First-principles data

formula, space group, theory, "electronic mean free path ℓ at room temperature from r²SCAN, with any spin–orbit coupling correction included [nm]", "phonon-limited electrical resistivity at room temperature (r2SCAN, including any spin-orbit correction) [uOhm cm]"
Nb₃Cu, "P4/nmm, no. 129", "phonons alone in r²SCAN, at 300 K", 3.9, 25.30